Simulation summary

r2SCAN on HSE06 geometries predicts that hafnium at the magnesium position in rock-salt MgO (charge 0, spin 1, about C2h symmetry, nucleus: O with 5 Mg at 2.04 to 2.13 Å and 1 Hf at 2.19 Å, 2.19 Å from the atom with the most spin, mean of 2 alike) (remark: in a test radical the isotropic part was over 25% off the all-electron value) has an isotropic ¹⁷O HFCC of -17.1 MHz and an anisotropic ¹⁷O hyperfine coupling constant b (A∥ = a + 2b) of -3.41 MHz.
r2SCAN on HSE06 geometries gives F on O's site next to Ga on Zr's site in monoclinic ZrO2 in P21/c (charge +1, spin 1/2, on the O site with 3 Zr at a mean 2.09 Å, about C1 symmetry, nucleus: O with 1 Ga at 1.90 Å and 2 Zr at 2.10 to 2.15 Å, 2.67 Å from the atom with the most spin) (remark: a lower, rearranged state exists; in a test radical the isotropic part was over 25% off the all-electron value) an isotropic ¹⁷O HFCC of -8.82 MHz and an anisotropic ¹⁷O hyperfine coupling constant b (A∥ = a + 2b) of -9.58 MHz.
DD-PBE0 on HSE06 geometries predicts that nitrogen at the oxygen position next to aluminum at the germanium position in rutile GeO2 (charge +1, spin 1/2, about C1 symmetry, nucleus: O with 3 Ge at 1.88 to 1.92 Å, 2.98 Å from the atom with the most spin) (remark: this charge is never the stable one) has an isotropic ¹⁷O HFCC of -2.13 MHz, an anisotropic ¹⁷O hyperfine coupling constant b (A∥ = a + 2b) of -1.71 MHz, a ¹⁷O quadrupolar coupling constant CQ of 7.99 MHz and an atomic spin population (Voronoi partitioning) of 0.009 electrons.
HSE06 predicts that Sc on Hf's site next to W on Hf's site in monoclinic HfO2 in P21/c (charge -1, spin 1, about C1 symmetry, nucleus: O with 1 W at 1.99 Å, 1 Hf at 2.03 Å and 1 Sc at 2.17 Å, 1.99 Å from the atom with the most spin) has an isotropic ¹⁷O HFCC of 0.01 MHz, an anisotropic ¹⁷O hyperfine coupling constant b (A∥ = a + 2b) of -2.72 MHz, a ¹⁷O quadrupolar coupling constant CQ of -2.49 MHz, an asymmetry parameter of the electric-field-gradient (EFG) tensor of 0.59, an atomic spin population (Voronoi partitioning) of 0.062 electrons and an integrated p spin density inside the atomic PAW sphere of 0.016 electrons.
PBEsol on HSE06 geometries gives silicon at the hafnium position next to gallium at the hafnium position in ZrHfO4 in Pc, no. 7 (polar orthorhombic phase, Hf and Zr in alternate (001) planes, charge 0, spin 1/2, about C1 symmetry, nucleus: O with 1 Si at 1.91 Å, 1 Hf at 2.10 Å, 1 O at 2.17 Å and 1 Zr at 2.23 Å, 2.17 Å from the atom with the most spin) (remark: a lower, rearranged state exists) an isotropic ¹⁷O HFCC of -46.7 MHz, an anisotropic ¹⁷O hyperfine coupling constant b (A∥ = a + 2b) of -49.1 MHz, a ¹⁷O quadrupolar coupling constant CQ of -3.58 MHz and an atomic spin population (Voronoi partitioning) of 0.307 electrons.
DD-PBE0 on HSE06 geometries gives the hydrogen interstitial next to zirconium at the aluminum position in alpha-Al2O3 in R-3c, no. 167 (charge -2, spin 1, about C3 symmetry, nucleus: O with 3 Al at 1.79 to 1.88 Å and 1 Zr at 2.15 Å, 2.15 Å from the atom with the most spin, mean of 3 alike) an isotropic ¹⁷O HFCC of 1.18 MHz, an anisotropic ¹⁷O hyperfine coupling constant b (A∥ = a + 2b) of 2.38 MHz, a ¹⁷O quadrupolar coupling constant CQ of 2.68 MHz and an atomic spin population (Voronoi partitioning) of 0.094 electrons.
r2SCAN on HSE06 geometries gives chromium at the titanium position in rutile TiO2 (charge +1, spin 1/2, about C1 symmetry, nucleus: O with 1 Cr at 1.90 Å and 2 Ti at 1.92 to 2.07 Å, 1.9 Å from the atom with the most spin) (remark: in a test radical the isotropic part was over 25% off the all-electron value) an isotropic ¹⁷O HFCC of 1.12 MHz and an anisotropic ¹⁷O hyperfine coupling constant b (A∥ = a + 2b) of -5.55 MHz.
r2SCAN on HSE06 geometries gives lithium at the gallium position in β-Ga2O3 (charge +1, spin 3/2, on the Ga site with 4 O at a mean 1.84 Å, about Cs symmetry, nucleus: O with 3 Ga at 1.85 to 2.01 Å, 4.91 Å from the atom with the most spin, mean of 2 alike) (remark: the ground state is unsure; in a test radical the isotropic part was over 25% off the all-electron value) an isotropic ¹⁷O HFCC of -14.3 MHz and an anisotropic ¹⁷O hyperfine coupling constant b (A∥ = a + 2b) of -9.98 MHz.
DD-PBE0 on HSE06 geometries gives gallium at the zinc position next to silver at the zinc position in wurtzite ZnO in P6_3mc, no. 186 (charge +1, spin 1/2, about C1 symmetry, nucleus: O with 4 Zn at 1.97 to 2.02 Å, 3.04 Å from the atom with the most spin) an isotropic ¹⁷O HFCC of -8.74 MHz, an anisotropic ¹⁷O hyperfine coupling constant b (A∥ = a + 2b) of -2.42 MHz, a ¹⁷O quadrupolar coupling constant CQ of 0.30 MHz and an atomic spin population (Voronoi partitioning) of 0.015 electrons.
r2SCAN on HSE06 geometries predicts that yttrium at the hafnium position next to aluminum at the silicon position in zircon-type HfSiO4 (charge -1, spin 1/2, about Cs symmetry, nucleus: O with 1 Al at 1.79 Å, 1 Hf at 2.26 Å and 1 Y at 2.28 Å, with the most spin) (remark: in a test radical the isotropic part was over 25% off the all-electron value) has an isotropic ¹⁷O HFCC of -84.5 MHz and an anisotropic ¹⁷O hyperfine coupling constant b (A∥ = a + 2b) of -111 MHz.
DD-PBE0 on HSE06 geometries predicts that the sodium interstitial next to magnesium at the silicon position in alpha-quartz SiO2 in P3_221, no. 154 (charge 0, spin 1/2, about C1 symmetry, nucleus: O with 2 Si at 1.62 Å, 4.82 Å from the atom with the most spin) has an isotropic ¹⁷O HFCC of -6.98 MHz, an anisotropic ¹⁷O hyperfine coupling constant b (A∥ = a + 2b) of -1.80 MHz, a ¹⁷O quadrupolar coupling constant CQ of -5.41 MHz and an atomic spin population (Voronoi partitioning) of 0.009 electrons.
PBEsol on HSE06 geometries predicts that antimony at the tin position next to indium at the tin position in rutile SnO2 in P4_2/mnm, no. 136 (charge +1, spin 1/2, about Cs symmetry, nucleus: O with 2 Sn at 2.15 to 2.17 Å and 1 In at 2.28 Å, with the most spin) has an isotropic ¹⁷O HFCC of -15.9 MHz, an anisotropic ¹⁷O hyperfine coupling constant b (A∥ = a + 2b) of -60.5 MHz, a ¹⁷O quadrupolar coupling constant CQ of -2.44 MHz and an atomic spin population (Voronoi partitioning) of 0.425 electrons.
r2SCAN on HSE06 geometries gives cadmium at the indium position in bixbyite In2O3 (charge 0, spin 1/2, on the In site with 6 O at a mean 2.19 Å, about C2 symmetry, nucleus: O with 1 Cd at 2.14 Å and 3 In at 2.19 to 2.24 Å, with the most spin, mean of 2 alike) (remark: in a test radical the isotropic part was over 25% off the all-electron value) an isotropic ¹⁷O HFCC of -36.2 MHz and an anisotropic ¹⁷O hyperfine coupling constant b (A∥ = a + 2b) of -34.9 MHz.
HSE06 gives the oxygen self-interstitial next to zirconium at the yttrium position in cubic Y2O3 in Ia-3, no. 206 (charge 0, spin 1/2, on the Y site with 6 O at a mean 2.28 Å, about C1 symmetry, nucleus: O with 1 Zr at 2.15 Å and 3 Y at 2.22 to 2.34 Å, 2.51 Å from the atom with the most spin) (remark: this charge is never the stable one) an isotropic ¹⁷O HFCC of -3.77 MHz, an anisotropic ¹⁷O hyperfine coupling constant b (A∥ = a + 2b) of -3.46 MHz, a ¹⁷O quadrupolar coupling constant CQ of -1.77 MHz, an asymmetry parameter of the electric-field-gradient (EFG) tensor of 0.89, an atomic spin population (Voronoi partitioning) of 0.017 electrons and a local s-channel spin population (PAW-sphere projection) of 0.001 electrons.
HSE06 gives iron at the lanthanum position in A-type La2O3 (charge +3, spin 2, about C1 symmetry, nucleus: O with 5 La at 2.61 to 2.81 Å and 4 O at 2.87 to 2.95 Å, 3.43 Å from the atom with the most spin) (remark: this charge is never the stable one; a lower, rearranged state exists) an isotropic ¹⁷O HFCC of -10.4 MHz, an anisotropic ¹⁷O hyperfine coupling constant b (A∥ = a + 2b) of -32.3 MHz, a ¹⁷O quadrupolar coupling constant CQ of -16.0 MHz, an asymmetry parameter of the electric-field-gradient (EFG) tensor of 0.00, an atomic spin population (Voronoi partitioning) of 0.907 electrons and a local s-channel spin population (PAW-sphere projection) of 0.012 electrons.